Crystal  Symmetry  Method  Electron m* (∥ b) [m_e]  Conduction-band effective mass along a [m_e]
(NO2)PF6  Cmmm  r²SCAN+rVV10  3.9  5.8